{"compound": "reaction H2O2 + Hf(OH)3(OHfF2(OH)) → HfF2(OH)(OOH) + Hf(OH)4 in aqueous solution", "system": "1 molar in pure water, molecules treated as undissociated, explicit solvent omitted", "method": "ωB97M-V/SMD//B3LYP-D4", "remark": "checked against only a few measurements", "ΔG of reaction (25 °C) [kJ/mol]": 7.6, "Δ_rE (electronic) [kJ/mol]": 21.2}
{"compound": "HBr + Zn(OH)(SH)(H2O)2 reaction yielding H2S + ZnBr(OH)(H2O)2 in water", "system": "1 molar in pure water, molecules treated as undissociated, explicit solvent omitted", "method": "r²SCAN-D4/SMD//B3LYP-D4", "remark": "checked against only a few measurements", "ΔG of reaction (25 °C) [kJ/mol]": -68.6}
{"compound": "NH2OH + GeH(SiH3)3 reaction yielding GeH(ONH2)(SiH3)2 + SiH4 in water", "system": "1 molar in pure water, molecules treated as undissociated, explicit solvent omitted", "method": "PBE0-D3(BJ)/SMD//B3LYP-D4", "remark": "checked against only a few measurements", "ΔG of reaction (25 °C) [kJ/mol]": 27.6}
{"compound": "the aqueous reaction CH3C(O)OOH + Si(OH)3(Si(OH)3) → CH3COOH + Si(OH)3(OSi(OH)3)", "system": "undissociated molecules at 1 mol/L in pure water, no explicit solvent", "method": "ωB97M-V/C-PCM//B3LYP-D4", "remark": "checked against only a few measurements", "ΔG of reaction (25 °C) [kJ/mol]": -592.9}
{"compound": "CH3C(O)OOH + GeF(OH)2(GeH3) reaction yielding CH3COOH + GeF(OH)2(OGeH3) in water", "system": "1 molar in pure water, molecules treated as undissociated, explicit solvent omitted", "method": "ωB97M-V/SMD//B3LYP-D4", "remark": "checked against only a few measurements", "ΔG of reaction (25 °C) [kJ/mol]": -355.6, "Δ_rE (electronic) [kJ/mol]": -361.8}
{"compound": "CH3C(O)OOH + SiF3(SiF3) reaction yielding CH3COOH + SiF3(OSiF3) in water", "system": "1 molar in pure water, molecules treated as undissociated, explicit solvent omitted", "method": "PBE0-D3(BJ)/SMD//B3LYP-D4", "remark": "checked against only a few measurements", "ΔG of reaction (25 °C) [kJ/mol]": -562.0}
{"compound": "the aqueous reaction CH3C(O)OOH + Si(OH)3(SiH2PH2) → CH3COOH + Si(OH)3(OSiH2PH2)", "system": "undissociated molecules at 1 mol/L in pure water, no explicit solvent", "method": "ωB97M-V/SMD//B3LYP-D4", "remark": "checked against only a few measurements", "ΔG of reaction (25 °C) [kJ/mol]": -553.8, "Δ_rE (electronic) [kJ/mol]": -561.6}
{"compound": "HF + Si(OH)3(SiH2F) reaction yielding SiH3F + SiF(OH)3 in water", "system": "1 molar in pure water, molecules treated as undissociated, explicit solvent omitted", "method": "DLPNO-CCSD(T)/CBS//B3LYP-D4 plus ωB97M-V/SMD solvation", "remark": "checked against only a few measurements; the continuum hydrates HF too weakly", "ΔG of reaction (25 °C) [kJ/mol]": -170.0}
{"compound": "Br2 + AlCl2(SbH2)(H2O) reaction yielding SbH2Br + AlBrCl2(H2O) in water", "system": "1 molar in pure water, molecules treated as undissociated, explicit solvent omitted", "method": "DLPNO-CCSD(T)/CBS//B3LYP-D4 plus ωB97M-V/SMD solvation", "remark": "checked against only a few measurements", "ΔG of reaction (25 °C) [kJ/mol]": -293.9}
{"compound": "Br2 + Al(OH)2(AsH2)(H2O) reaction yielding AsH2Br + AlBr(OH)2(H2O) in water", "system": "1 molar in pure water, molecules treated as undissociated, explicit solvent omitted", "method": "ωB97M-V/SMD//B3LYP-D4", "remark": "checked against only a few measurements", "ΔG of reaction (25 °C) [kJ/mol]": -267.2, "Δ_rE (electronic) [kJ/mol]": -267.2}
{"compound": "the aqueous reaction HF + SiF3(CF3) → CHF3 + SiF4", "system": "undissociated molecules at 1 mol/L in pure water, no explicit solvent", "method": "LC-ωPBE-D3(BJ)/SMD//B3LYP-D4", "remark": "checked against only a few measurements; the continuum hydrates HF too weakly", "ΔG of reaction (25 °C) [kJ/mol]": -177.4}
{"compound": "the aqueous reaction SiF3(OSiF3) + H3PO4 → SiF3(OP(O)(OH)2) + SiF3(OH)", "system": "undissociated molecules at 1 mol/L in pure water, no explicit solvent", "method": "PBE0-D3(BJ)/SMD//B3LYP-D4", "remark": "checked against only a few measurements", "ΔG of reaction (25 °C) [kJ/mol]": 9.4}